Calculated properties

V2TiC2 [R-3m] by PET-OMAD-S (machine-learned potential) -> shear modulus (Hill average) 114.8 GPa, Young's modulus (Hill average) 293.1 GPa, elastic constant C11 421.7 GPa, elastic constant C12 103.1 GPa, elastic constant C13 128.8 GPa, elastic constant C33 408.6 GPa
AgTiCl6 [P-1] by SevenNet-l3i5 (machine-learned potential) -> shear modulus (Hill average) 4.14 GPa, Young's modulus (Hill average) 10.40 GPa, Poisson's ratio (Hill average) 0.255, longitudinal speed of sound in a polycrystal 2.145 km/s, transverse speed of sound in a polycrystal 1.230 km/s, elastic Debye temperature 134.1 K